[r2SCAN+rVV10] otherwise H-covered Si(110), band of the Si-H stretch of SiH bonded to three Si (2 modes per cell) at the reacting site before the step SiH3* → SiH* + H2(g) (at two bonded surface atoms (Ge-SiH3 and Ge-H)), 1.3 nm² cell: lowest harmonic normal-mode frequency within the band = 2144 cm-1, harmonic wave number of the uppermost mode in the band = 2159 cm-1, harmonic wavenumber ν̃ probed by a surface-normal electric field = 2156 cm-1, harmonic IR band position for light polarized parallel to the surface = 2151 cm-1
[r2SCAN+rVV10] Ge(110), with one H on each top Ge atom, band of the bend of GeH bonded to three Ge (24 modes per cell), 1.4 nm² cell: lowest harmonic normal-mode frequency within the band = 553 cm-1, harmonic wave number of the uppermost mode in the band = 590 cm-1
[r2SCAN+rVV10] amorphous Si3N4 slab bearing 4.3 NH2 and 4.3 NH per square nanometer of surface, band of the N-H stretch of hydrogen-bonded NH bonded to two Si (2 modes per cell), 1.2 nm² cell (remark: such values missed their lab check in r2SCAN+rVV10; one small patch, and a learned potential made the glass): lowest harmonic normal-mode frequency within the band = 3439 cm-1, harmonic wave number of the uppermost mode in the band = 3458 cm-1
[r2SCAN+rVV10] hydroxyl-terminated α-Al2O3(0001) (15.3 μ-OH/nm²), band of the bend of OH bonded to two Al (the 3rd highest in wavenumber of 4 such; 4 modes per cell) at the reacting site after the step O-H* + O-MoF5* → (O)2MoF4* + HF (earlier: MoF6 binds at O-H and loses F as HF), 1.4 nm² cell (remark: such values missed their lab check in r2SCAN+rVV10; the product may have lower forms): lowest harmonic normal-mode frequency within the band = 803 cm-1, harmonic wave number of the uppermost mode in the band = 836 cm-1